Computed values

Compound & Symmetry & Case & Method & Remark & Result \\
\hline
Al(N(CH3)2)Cp adsorbed on Al-terminated NiAl(100) & - & - & r2SCAN+rVV10//rev-vdW-DF2 & the same calculation in rev-vdW-DF2 missed its lab check; an adsorbate's ring lies on the surface, and has nearly left its metal & formation energy referenced to solid Al and gas-phase CH$_{4}$, NH$_{3}$ and H$_{2}$ 5.26 eV \\
hydroxylated bixbyite In$_{2}$O$_{3}$(111) surface with 3.4 bridging OH groups per nm² & - & O atom (in C2F3O2; bonded to C, and to In of the surface; one of 2 alike) of the adsorbed product of the step OH* + CF3COOH → O2CCF3* + H2O, adsorption density 0.56 nm⁻² & r2SCAN ΔSCF on r2SCAN+rVV10 geometries & not checked against measurements; the product may have lower forms & O 1s binding energy shift relative to O bonded to C in gas-phase CF$_{3}$COOH -2.75 eV; initial-state component of the O 1s binding energy shift with respect to O bound to C in gaseous CF$_{3}$COOH -0.92 eV; final-state component ΔE$_{final}$ of the O 1s shift from O bonded to C in CF$_{3}$COOH gas -1.83 eV \\
a (111) superlattice of rock-salt MgO and ZnO & - & 2 and 2 cation planes in turn, stress-free, space group R-3m, pseudocubic axes a ≤ b ≤ c, single domain at 0 K and fixed strain & DFT (PBEsol) & not checked against measurements; r2SCAN+rVV10 misses the rise in permittivity seen in real (Be,Mg)O films & min. principal dielectric constant (static) 14.7; middle principal value of the diagonalised static permittivity tensor 17.6; largest eigenvalue of the static dielectric tensor 17.6 \\
bulk ZnTe (F-43m) in which 3.12% of the zinc sites are occupied by aluminum (impurity density 5.6×10²⁰ cm⁻³) & - & neutral dopants in a periodic supercell, lattice constants fixed at the undoped r2SCAN+rVV10 values, without SOC & DFT (r2SCAN) & not checked against measurements & band velocity at the Fermi surface normalized to the undoped band's (corrected for the dopant array's band folding) 0.98; unfolded-band spectral weight at k$_{F}$ 96 %; Al character of the band at the Fermi surface 7.4 %; band weight on replaced host atom (undoped, at FS) 1.7 % \\
cyclo-CH(SiI$_{3}$)CHCHCHCH_ads at the Co/Si-terminated CoSi$_{2}$(110) surface & - & - & r2SCAN+rVV10//rev-vdW-DF2 & the same calculation in rev-vdW-DF2 missed its lab check on binding energies & ΔG$_{ads}$ (harmonic approximation, 200 °C, 10 Pa) -0.37 eV; ΔG$_{ads}$ (harmonic approximation, 300 °C, 10 Pa) -0.03 eV; ΔG$_{ads}$ (harmonic approximation, 400 °C, 10 Pa) 0.30 eV \\
molybdenum silicide (Mo$_{3}$Si) & Pm$\bar{3}$n, #223 & Ti replacing Si, chemical potentials bounded by the elemental phases or spontaneous vacancy formation, competing compounds not considered & optB86b-vdW on r2SCAN geometries & not checked against measurements & defect formation energy of dissolved Ti, Mo-rich chemical potentials, bulk Ti reference -0.08 eV; defect formation energy of dissolved Ti, Si-rich chemical potentials, bulk Ti reference 1.14 eV \\
zircon-type ZrSiO$_{4}$ & - & P–N complex (P$_{Si}$–N$_{O}$), charge +1, spin 1/2, about Cs symmetry, nucleus: Si with 4 O at 1.62 to 1.63 Å, 3.55 Å from the atom with the most spin, mean of 2 alike & r2SCAN on HSE06 geometries & - & atomic spin population (Voronoi partitioning) 0.000 electrons \\
t-phase HfO$_{2}$ (space group P42/nmc) with 6.25 cation% Mg and 12.5 cation% Nb & - & relaxed lattice parameters and positions (zero stress), one Hf$_{26}$Nb$_{4}$Mg$_{2}$O$_{64}$ SQS, no configurational averaging & DFT-LDA & the same calculation in r2SCAN+rVV10 missed its lab check; the tetragonal cell is distorted, and is tetragonal only on average; the cell is held, and may deform if free & orientationally averaged static dielectric constant, clamped cell 44.0; lowest principal low-frequency permittivity at constant strain, electronic plus ionic 19.6; intermediate principal value of the clamped static dielectric tensor 52.1; maximum principal value of the clamped static dielectric tensor (constant strain) 60.3 \\
Si & - & vanadium interstitial next to a substitutional Au dopant, S = 3/2 center, net charge -1, symmetry ~C3v & r2SCAN on HSE06 geometries & sensitive to the k-mesh & summed spin population Σρ(Au) -0.05 electrons; summed spin population Σρ(Si) 0.81 electrons; summed spin population Σρ(V) 2.24 electrons \\
(101) surface of α-cristobalite SiO$_{2}$ with 4.9 Q³ silanols/nm² & - & band of the Si-O stretch of O bonded to Hf and Si (mixed with the Hf-O stretch of O bonded to Hf and Si; one mode per cell) at the reacting site after the step O-Hf(C5H5)(NMe2)(OH)* + H2O → O-Hf(C5H5)(OH)2* + HNMe2 (earlier: HfCp(NMe2)3 binds at O-H and loses NMe2 as HNMe2, then H2O replaces the grafted group's NMe2 with OH, releasing HNMe2), slab model with a cell area of 1.6 nm² & DFT (PBEsol) & not checked against measurements; the product may have lower forms; rough, from few k-points & IR intensity per cell summed over both in-plane directions 45 km/mol \\
GaP (F-43m) with S on 1.56% of the P sites (3.9×10²⁰ cm⁻³) & - & periodic array of neutral dopants, at the undoped r2SCAN lattice, no spin-orbit coupling & LAK on r2SCAN geometries & not checked against measurements; the sampled k-points may miss some valleys & Fermi level referenced to the CBM in the charged, jellium-compensated undoped cell with as many conduction electrons 0.138 eV \\
cubic Y$_{2}$O$_{3}$ & - & Hf–Hf complex (Hf$_{Y}$–Hf$_{Y}$), charge -1, spin 1/2, on the Y site with 6 O at a mean 2.28 Å and the Y site with 6 O at a mean 2.28 Å, about C1 symmetry, nucleus: Y with 6 O at 2.25 to 2.36 Å, 3.77 Å from the atom with the most spin & hybrid DFT (HSE06) & hardly checked against measurements for such a metal; the orbital term is left out, and may be large; the isotropic part lacks core polarization & ⁸⁹Y isotropic hyperfine coupling constant -28.2 MHz; A$_{dip}$(⁸⁹Y) (A∥ = A$_{iso}$ + 2A_dip) -3.49 MHz \\
monoclinic HfO2 & P21/c & C on O's site next to interstitial Cu, charge 0, spin 1/2, on the O site with 4 Hf at a mean 2.20 Å, about C1 symmetry, nucleus: O with 3 Hf at 2.04 to 2.14 Å, 2.65 Å from the atom with the most spin & r2SCAN on HSE06 geometries & in a test radical the isotropic part was over 25% off the all-electron value & ¹⁷O hyperfine coupling (A$_{xx}$ + A$_{yy}$ + A$_{zz}$)/3 -11.2 MHz; ¹⁷O dipolar hyperfine coupling T (A∥ = a$_{iso}$ + 2T) -5.38 MHz \\
a-InGaZnO$_{4}$ (low density, 5.53 g/cc) & - & metal with a share of the trapped electrons at an O vacancy (charge 0) & DFT (r2SCAN) & such values missed their lab check, which had only other elements; a learned potential made the glass; some sites may ionize in a larger cell; some sites include a lasting rearrangement of the glass & mean abs(C_Q) of ¹¹⁵In over 26 sites where the atom is In 266 MHz; unsigned quadrupolar coupling C_Q of the ¹¹⁵In nucleus, lowest value among 26 sites where the species is In 91 MHz; max. absolute ¹¹⁵In QCC (C_Q, 26 In sites) 432 MHz; site-to-site variation in the absolute ¹¹⁵In quadrupole coupling constant C_Q (1σ, 26 indium sites) 85 MHz \\
homogeneous gas-phase protolytic reaction between SiCl(NH$_{2}$)$_{3}$ and NH$_{3}$ producing Si(NH$_{2}$)$_{4}$ and HCl & - & - & transition-state theory with Eckart tunneling on CCSD(T)//ωB97X-D3(BJ) & the same calculation in ωB97M-V missed its lab check on rates & log10 k$_{HPL}$ at 100 °C (k in cm³/molecule/s) -18.9; log10 k$_{HPL}$ at 200 °C (k in cm³/molecule/s) -17.9; log10 k$_{HPL}$ at 300 °C (k in cm³/molecule/s) -17.3; log10 k$_{HPL}$ at 400 °C (k in cm³/molecule/s) -16.8 \\
monoclinic ZrO$_{2}$ & - & Ta–Mg complex (Ta$_{Zr}$–Mg$_{Zr}$), charge 0, spin 1/2, about C1 symmetry, nucleus: O with 1 Mg at 2.18 Å and 2 Zr at 2.20 to 2.26 Å, with the most spin & hybrid DFT (HSE06) & this charge is never the stable one & ¹⁷O hyperfine coupling (A$_{xx}$ + A$_{yy}$ + A$_{zz}$)/3 -43.9 MHz; ¹⁷O dipolar hyperfine coupling T (A∥ = a$_{iso}$ + 2T) -128 MHz; e²qQ/h for ¹⁷O -15.1 MHz; EFG asymmetry (V$_{xx}$ − V$_{yy}$)/V$_{zz}$ 0.08; atomic spin population (Voronoi partitioning) 0.876 electrons; N$_{s}$↑ − N$_{s}$↓ in the atom's PAW sphere 0.012 electrons \\